DFT results

At the anisotropic Eliashberg theory in r2SCAN level, tetragonal CaCo$_2$Si$_2$ (space group I4/mmm) shows an anisotropic Eliashberg T$_c$ (r2SCAN, with any spin-orbit correction) of 0.0 K.